We ran r2SCAN+D3(BJ) on W4SeS7 (space group Cm) and found that its ρ is 7.857 g/cm^3, its avg. NN distance r_NN is 2.414 angstrom, its unit-cell parameter a is 25.61 angstrom, its unit-cell edge length b is 3.185 angstrom, its cell parameter along the c axis is 5.513 angstrom and its ∠(a, c) of the conventional cell is 102.4 degrees.